| Crystal | Method | Remark | log₁₀ of the forward rate constant kf (s⁻¹) at 200 °C | log₁₀ of the forward rate constant kf (s⁻¹) at 300 °C | log₁₀ of the forward rate constant kf (s⁻¹) at 400 °C | lg(k_rev/s⁻¹) at 300 °C, site-normalised, unit coverages |
|---|---|---|---|---|---|---|
| reaction Mo((CH3)3CN)(N(CH3)2)2* → Mo((CH3)3CN)(N(CH3)2)* + N(CH3)2* on Si-terminated tetragonal MoSi2(112) | harmonic transition-state theory on RPBE//rev-vdW-DF2 | the barrier may be too low, as DFT didn't follow the whole path | 12.4 | 12.6 | 12.7 | 3.0 |